Calculated properties

* monoclinic Au5In2 (C2/m): r²SCAN absorption of a small sphere in water (400 to 700 nm) 15 μm²/μm³, absorption of a small sphere in water (700 to 1350 nm) 2.4 μm²/μm³
* tetragonal NbRh6Sn (P4/mmm): r²SCAN absorption of a small sphere in water (400 to 700 nm) 8.0 μm²/μm³, absorption of a small sphere in water (700 to 1350 nm) 2.9 μm²/μm³
* hexagonal SrNi2Rh3 (P6/mmm): r²SCAN absorption of a small sphere in water (400 to 700 nm) 13 μm²/μm³, absorption of a small sphere in water (700 to 1350 nm) 3.1 μm²/μm³
* tetragonal Ta3W2Rh (P4/mmm): r²SCAN absorption of a small sphere in water (400 to 700 nm) 12 μm²/μm³, absorption of a small sphere in water (700 to 1350 nm) 3.4 μm²/μm³
* cubic CaLaCuZn (F-43m): r²SCAN absorption of a small sphere in water (400 to 700 nm) 28 μm²/μm³, absorption of a small sphere in water (700 to 1350 nm) 8.1 μm²/μm³
* orthorhombic NaLaPd2In4 (Amm2): r²SCAN absorption of a small sphere in water (400 to 700 nm) 18 μm²/μm³, absorption of a small sphere in water (700 to 1350 nm) 5.5 μm²/μm³
* TiPd2Pt5 (Pbam): r²SCAN absorption of a small sphere in water (400 to 700 nm) 9.5 μm²/μm³, absorption of a small sphere in water (700 to 1350 nm) 2.4 μm²/μm³
* BaCuAl (Pnma): r²SCAN absorption of a small sphere in water (400 to 700 nm) 24 μm²/μm³, absorption of a small sphere in water (700 to 1350 nm) 5.9 μm²/μm³
* tetragonal Ba2Pd4In3Bi (P-4m2): r²SCAN absorption of a small sphere in water (400 to 700 nm) 33 μm²/μm³, absorption of a small sphere in water (700 to 1350 nm) 4.0 μm²/μm³
* rhombohedral BaCaCuAl (R3m): r²SCAN+rVV10 absorption of a small sphere in water (400 to 700 nm) 51 μm²/μm³, absorption of a small sphere in water (700 to 1350 nm) 5.6 μm²/μm³
* tetragonal SmCoSi3 (I4mm): r²SCAN absorption of a small sphere in water (400 to 700 nm) 12 μm²/μm³, absorption of a small sphere in water (700 to 1350 nm) 3.9 μm²/μm³
* monoclinic Sr3Pt2Sn4 (C2/m): r²SCAN absorption of a small sphere in water (400 to 700 nm) 17 μm²/μm³, absorption of a small sphere in water (700 to 1350 nm) 5.7 μm²/μm³